compound, symmetry, case, theory, remark, result
amorphous In-Ga oxide (In:Ga = 2:1), -, "O atom (bonded to 2 In and 1 Ga; 2.63 Å from the defect) at interstitial H (charge -1; as H on metal; nearest metals Ga at 1.8 Å, In at 1.8 Å, In at 2.9 Å, Ga at 3.0 Å and Ga at 3.3 Å)", DFT-r2SCAN, "not checked against measurements; a learned potential made the glass; usually not the lowest form at this charge; without the cell's charged background, about 0.2 eV higher per unit of positive charge; with the core hole its sign may differ", initial-state ΔBE(O 1s) vs. the O mean in the defect-free film -0.25 eV; initial-state O 1s core-level binding energy shift relative to the same atom in the defect-free structure -0.26 eV
free pair of neutral rubidium and bismuth atoms, -, "lowest-energy electronic solution found, vs. two non-interacting atoms", scalar-relativistic ωB97M-V, "not checked against measurements; lacks spin-orbit coupling, which matters here", pair interaction energy at an interatomic distance of 3 Å -0.825 eV
gas-phase dissociative electron attachment e⁻ + Te2 → Te⁻ + Te, -, parent molecule: ditellurium, PBE0-D3(BJ)//ωB97X-D3(BJ), not checked against measurements, thermodynamic energy threshold E_thr at 0 K 0.65 eV
bixbyite In2O3, Ia-3, "N on O's site next to Zr on In's site, charge 0, on the In site with 6 O at 2.13 to 2.23 Å, atom: In with 1 N at 2.13 Å and 5 O at 2.16 to 2.26 Å, 2.1 Å from the defect", HSE06 ΔSCF on r2SCAN geometries, "such values missed their lab check, which had only other elements", In 3d core-level shift relative to the same site in the perfect crystal -0.31 eV; In 3d binding energy minus its site-averaged value in the defect-free lattice -0.30 eV
gas-phase reaction RhCp(chd) + NH3 → Rh(NH2)(chd) + CpH, -, "chd: 1,3-cyclohexadiene", PBE0-D3(BJ), not checked against measurements, enthalpy change of the reaction at 298 K 198.4 kJ mol⁻¹; reaction entropy at 298 K and 1 bar 37 J/(mol K)
amorphous InGaZnO4 of low density (4.75 g/cm³), -, "In atom (bonded to 5 O at 2.07 to 2.27 Å), defect-free, quenched sample 3", HSE06 on r2SCAN geometries, "such values missed their lab check, which had only other elements; a learned potential made the glass", C_Q(¹¹⁵In) -231 MHz
an isolated pair of neutral Ru and I atoms, -, "lowest electronic state found, spin-unrestricted", scalar-relativistic r2SCAN, -, spin-squared expectation value ⟨S²⟩ at 0.8 Å 0.76; spin-squared expectation value ⟨S²⟩ at 0.9 Å 0.76; spin-squared expectation value ⟨S²⟩ at 1 Å 0.76; spin-squared expectation value ⟨S²⟩ at 1.1 Å 0.76; spin-squared expectation value ⟨S²⟩ at 1.2 Å 0.76; spin-squared expectation value ⟨S²⟩ at 1.3 Å 3.76
clean monoclinic HfO2(-111), -, "ordered monolayer of the phosphonic acid C11H25O4P (R-PO(OH)2 → RPO3H* + H*, R = 11-hydroxyundecyl, H* on a surface anion), 4.58 molecules/nm², 2 per cell", r2SCAN+rVV10 on rev-vdW-DF2 geometries, "this kind of calculation missed its lab check; such changes were mostly too negative; a proton has passed between the heads, so the equation gives their average form", "surface-dipole contribution to the work function change on coating (vacuum-level step, no band bending) -0.96 eV"
"P-substituted 4H-SiC (P63mc, 2.78% of C atoms replaced, dopant density 1.3×10²¹ cm⁻³)", -, "periodic array of neutral dopants, site beside 4 Si (hexagonal), at the undoped r2SCAN lattice, site symmetry 3m", DFT-r2SCAN, "the same calculation in HSE06 missed its lab check; another form is close in energy, and other methods may prefer it", relative SOC correction to m_opt for the undoped host with rigid bands at the same electron concentration n 0.0 %
F on O's site in amorphous In-Ga-Zn oxide (In:Ga:Zn = 5:1:6), -, "at an O site originally bonded to Ga at 1.90 Å, Zn at 1.97 Å, In at 2.11 Å, Zn at 2.12 Å", DFT-HSE06, a learned potential made the glass; not checked against measurements; one site in one model; includes a lasting rearrangement of the glass, (+/−) level's depth below the conduction band minimum -1.22 eV
C vacancy (V_C) near the interface of SiO2 with the polar basal faces of 4H-SiC, -, "5.8 Å from interface 2 toward the 4H-SiC bulk, C face (000-1) of 4H-SiC in contact with SiO2, Si-coordinated site, CN = 4", DFT-HSE06, one site in one model, "total spin moment in charge state -2 0.00 μB; shortest distance between Si atoms on opposite sides of the vacancy, charge state -2 2.44 Å"
Ta2O5 glass, -, "reaction Ta-O + H2O → Ta-OH + H-O of one molecule with one Ta-O bond, one representative bond, d(Ta–O) = 2.05 Å, forming ∠Ta–O–Ta = 108° and 124°, attacked Ta bound to 6 O, leaving O to 3 Ta", r2SCAN+rVV10, a learned potential made the glass; the attacked bond doesn't fully break, "calculated band gap E_g of the simulation cell (Γ point, product) 3.71 eV"